PBEsol gives TiGeSiN₄ (Cm) an average of the 6 shortest interatomic distances from the Ti site of 2.026 Å.
PBE predicts that Ta₂TiCN₂ (Cm) has an average of the 6 shortest interatomic distances from the Ti site of 2.161 Å.